Calculated properties

r²SCAN run on symmetric tilt boundary of a Σ5 (310)[001] fcc Al bicrystal (remark: this method missed its lab check) finished: grain boundary energy = 0.631 J/m^2, excess volume per area, ΔV/A = 0.43 Å
harmonic transition-state theory on RPBE//rev-vdW-DF2 run on hydrogen loss from adsorbed C2H4 (C2H4* → CH2CH* + H*) on the Mo/Si-terminated (110) slab of tetragonal MoSi2 finished: log10 of the forward rate constant in s⁻¹ at 200 °C = 7.9, log10 of the forward rate constant in s⁻¹ at 300 °C = 8.9, log10 of the forward rate constant in s⁻¹ at 400 °C = 9.5, log₁₀(k_−1/s⁻¹), reverse step, per site with θ = 1 for each reacting adsorbate, T = 300 °C = 8.4, reactive sticking coefficient at 300 °C (log10) = -5.6
PBE0-D4//rev-vdW-DF2 run on solid Ga(C3H9As)I3 (C3H9As has SMILES C[As](C)C), molecular crystal, space group P-1 (remark: the same calculation in rev-vdW-DF2 missed its lab check on differences between like compounds; melting and decomposition are ignored; this method overstates metal-organics' vapor pressures, on average over tenfold) finished: log10(p_vap/Pa) at 25 °C = -5.2, log10(p_vap/Pa) at 100 °C = -0.9, log10(p_vap/Pa) at 150 °C = 1.0, log10(p_vap/Pa) at 200 °C = 2.6, solid–vapour equilibrium temperature at 1 Torr = 458 K
r2SCAN+rVV10 run on α-cristobalite SiO2(101) with 4.9 single silanols per nm², band of the bend of OH bonded to Si (mixed with the motion of the slab's own bonds; Si-O stretch of OH bonded to Si; 2 modes per cell) at the reacting site before the step O-H* + GaMe3 → O-GaMe2* + CH4, 1.6 nm² cell finished: band composition (share of the assigned motion) = 54 %
rev-vdW-DF2 run on reaction AlH(acac)* → Al(acac)* + H* on Al/Co-terminated CoAl(110), acac: acetylacetonate (remark: this method puts whole depositions too far uphill) finished: ΔrE for separately adsorbed species = -0.08 eV
HISS run on O2 as a molecular interstitial in an amorphous oxide with cation composition Ga:Zn = 2:1, void-adjacent site, q = 0 geometry: triplet O2, d(O–Zn) = 2.44 Å, no metal bond on the second O (remark: a learned potential made the glass; not checked against measurements, and a related check on crystals missed; one site in one model) finished: effective U parameter (correlation energy) = 0.16 eV
r2SCAN + transition-state theory with r2SCAN vibrations run on Ir adatom on MnP-structured IrSi(011) with Si termination, lowest-energy termination, no surface reconstruction (remark: this method missed its lab check on pure metals' adatoms; the perfect crystal would probably distort at 0 K; a lower path may exist; uses lower magnetic states in which it wasn't relaxed; the crystal distorts easily, so it may depend on the cell) finished: lg D_defect (D in cm²/s, 300 °C, along [100]) = -16.7
r2SCAN+rVV10//rev-vdW-DF2 run on reaction Rh(cod)(Cp)* → Rh(cyclo[CCHCHCHCH])(cod)* + H* on Rh(111) precovered with 1.3 (Cp) per nm², 1.57 nm² cell, cod: 1,5-cyclooctadiene (remark: the same calculation in rev-vdW-DF2 missed its lab check on clean surfaces' barriers; any barrier to entering the layer is left out; the slab's lower magnetic state isn't used) finished: apparent activation energy relative to the gas-phase reactant = -1.22 eV
r2SCAN+rVV10 run on initially bare Ge(100), with buckled dimers (p(2×2)), after adsorbing 6.3 Br per nm², reaction HBr(g) → Br(surface) + 1/2 H2(g), 1.28 nm² cell (remark: this method missed its lab check on metals) finished: mean differential reaction energy over the range from zero to this coverage = -1.47 eV
r²SCAN run on an O vacancy with added F near the interface of amorphous Al2O3 on amorphous SiO2, 0.6 Å into the amorphous Al2O3 from interface 1 (remark: one site in one model; a metastable level in HSE06; includes a wider rearrangement of the stack; the same calculation in HSE06 missed its lab check) finished: (0/-1) charge transition level above the a-Al2O3 VBM = 2.90 eV
r2SCAN+rVV10//rev-vdW-DF2 run on reaction of adsorbed cyclo[CH(O)CHCHCHCH] with adsorbed O to adsorbed cyclo[CCHCH(O)CHCH] and OH on W(110) (remark: not checked against measurements) finished: ΔrE for separately adsorbed species = 1.14 eV
LAK on r2SCAN geometries run on InP (F-43m) with Te on 1.56% of the P sites (3.1×10²⁰ cm⁻³), periodic array of neutral dopants, at the undoped r2SCAN+rVV10 lattice, no spin-orbit coupling (remark: the same calculation in HSE06 missed its lab check) finished: calculated Δ(EC − EV) on doping for the host-like band edges = 0.003 eV